compound & space group & case & method & shortest Li–O separation, defect charge 0 [Å] & Li displacement from the ideal lattice site, charge state 0 [Å] \\
\hline
orthorhombic MgZnO2 & Pmc21 & Li(Mg), alloy with an ordered atomic arrangement & r2SCAN meta-GGA & 1.89 & 0.22 \\